Simulation summary

| compound | symmetry | functional | ρ [g/cm³] | mean nearest-neighbour distance [angstrom] | cell parameter a [angstrom] | ⟨d⟩ from the Sb site to its 4 NNs [angstrom] |
|---|---|---|---|---|---|---|
| Au₃SbSe₄ | P-43m | DFT (r2SCAN) | 9.068 | 2.703 | 5.732 | 2.866 |